LaZnSbO in P4/nmm by HSE06 with spin–orbit coupling → undoped thermopower S at 300 K with relaxation time inversely proportional to the DOS -389 μV/K, undoped thermopower S at 600 K with relaxation time inversely proportional to the DOS -268 μV/K, undoped thermopower S at 900 K with relaxation time inversely proportional to the DOS -223 μV/K
Na₂BeGeO₄ in P2₁/c by r²SCAN → static dielectric constant κ 7.0
ordered Sr₀.₅Ca₀.₅Te in R3̄m by r2SCAN+rVV10 → specific heat at constant volume at 298 K 0.254 J g⁻¹ K⁻¹
antifluorite Mg₂Sn in Fm3̄m by r²SCAN → static dielectric constant κ 22.1; vs experiment: static permittivity = 23.75
Li2O in Fm-3m by r²SCAN → phonon cut-off frequency ν_max 745 cm-1, frequency of the uppermost LO branch as q → 0 734 cm-1, average phonon frequency ⟨ω⟩ 445 cm-1, first-moment Debye temperature 854 K, maximum phonon gap 0 cm-1, zero-point energy (ZPE) 82.8 meV atom⁻¹
Cu₂CdSiTeS₃ in Cm by r²SCAN → Frohlich mass (hole) 1.0 m_0, m_e* (Fröhlich model) 0.20 m_0
SrPdSn₃ in I4mm by r²SCAN → temperature coefficient of resistivity at 300 K 0.34 % per K, specific electrical resistance at 77 K 5.0 μΩ cm, electrical resistivity ρ at 300 K of a 8 nm wire oriented along the most favourable of the three axes 40 μΩ cm, current-weighted carrier mean free path ℓ (300 K) 8.8 nm, Drude scattering time τ at 300 K 9.5 fs, κ_e (Wiedemann–Franz, 300 K) 31 W m⁻¹ K⁻¹
Cu3PS4 in Pmn21 by r2SCAN with spin–orbit coupling (remark: The undoped crystal's own electrons and holes change the coefficient by 10 μV/K or more up to 10¹⁸ per cm³ at 900 K, and the second set's often at heavier doping and lower temperature too. Those values hang on the gap, and on giving electrons and holes the same relaxation time. r2SCAN usually makes a gap too narrow. HSE06 gives these bands a gap of 2.24 eV) → intrinsic a-axis thermopower at 900 K -443 μV/K, intrinsic S_bb(900 K) 493 μV/K, S_c (undoped, 900 K) 35 μV/K
SrFe₂(SeO₃)₄ in P2/m by r2SCAN+U → mean on-site interatomic force constant (IFC) for Sr 79 N/m, mean on-site interatomic force constant (IFC) for Fe 236 N/m, mean on-site interatomic force constant (IFC) for Se 540 N/m, mean on-site interatomic force constant (IFC) for O 224 N/m
BaSn₃O₄ in P6̄2c, temperature: 600 K by r²SCAN → cubic anharmonic force as a percentage of the harmonic force at classical thermal displacements 26, percent 4-phonon contribution to τ⁻¹ of heat-carrying phonons 14, coherence contribution to lattice thermal conductivity in percent 15
NiCoCr₄S₈ in F4̄3m by r2SCAN+U and HSE06 → frequency of the highest polar LO mode 398 cm-1
SbO₂F in Cc by r²SCAN → 44 component of the elastic stiffness tensor in Voigt notation 98.6 GPa, 55 component of the elastic stiffness tensor in Voigt notation 116 GPa, 66 component of the elastic stiffness tensor in Voigt notation 74.1 GPa, 15 component of the elastic stiffness tensor in Voigt notation 62.7 GPa, 25 component of the elastic stiffness tensor in Voigt notation -51.0 GPa, 35 component of the elastic stiffness tensor in Voigt notation 26.6 GPa
BaBeSiO₄ in Cm by r²SCAN → nearest-neighbour bond length d(Be–O) 1.62 Å, nearest-neighbour bond length d(Si–O) 1.62 Å, nearest-neighbour bond length d(Ba–O) 2.68 Å
CsBF₄ in Pnma, n-type carriers by HSE06 with spin–orbit coupling → absolute Seebeck coefficient S(T = 600 K) at doping level N = 1e+18 cm⁻³ -505 μV/K, absolute Seebeck coefficient S(T = 600 K) at doping level N = 1e+19 cm⁻³ -310 μV/K, absolute Seebeck coefficient S(T = 600 K) at doping level N = 1e+20 cm⁻³ -133 μV/K
Sr2AlNbO6 in Fm-3m by r²SCAN → mean on-site interatomic force constant (IFC) for Sr 107 N/m, mean on-site interatomic force constant (IFC) for Al 283 N/m, mean on-site interatomic force constant (IFC) for Nb 528 N/m, mean on-site interatomic force constant (IFC) for O 210 N/m
WO(PO₄) in Pna2₁ by r2SCAN+U (remark: has imaginary modes) → lowest phonon frequency ω_min (imaginary shown as negative) -24 cm-1, phonon cut-off frequency ν_max 1259 cm-1